Compound; Case; Theory; WBI(Si–P_leaving); IAO charge on the central Si atom [e]; IAO partial charge of the leaving phosphorus atom [e]
first intermediate in the aqueous cleavage of the Si-P bond of SiF3-PH2 (a cluster model of phosphorus-doped silicon) by F⁻; "3 further explicit waters, etchant at 1 mol/L, associative path; at this point: adduct"; ωB97M-V/SMD//B3LYP-D4; 0.89; 1.78; -0.22
third transition state in the aqueous cleavage of the Si-P bond of SiF3-PH2 (a cluster model of phosphorus-doped silicon) by HF2⁻; "3 further explicit waters, etchant at 1 mol/L, associative path; at this point: 2 H transfers"; ωB97M-V/SMD//B3LYP-D4; 0.64; 1.84; -0.17